Calculated properties

Q: What does perturbation theory (r²SCAN) give for NbTaRaSe₄ (space group Pbcm, no. 57)?
A: The high-frequency dielectric constant used as input to AMSET is 12.2.

Q: What does r2SCAN give for ZnNH₂Cl (space group Pna2₁, no. 33)?
A: The bulk modulus B is 20 GPa.

Q: What does r2SCAN give for TiZrRa₂O₆ (space group Fm-3m, no. 225)?
A: The ε∞ (r2SCAN) is 5.23.

Task: estimate the r²SCAN+rVV10 result for PHF4 (space group Cmcm).
Answer: density 2.51 g/cm^3, energy relative to the most stable decomposition products 28 meV atom⁻¹ and cohesive energy (E_coh) 3.85 eV atom⁻¹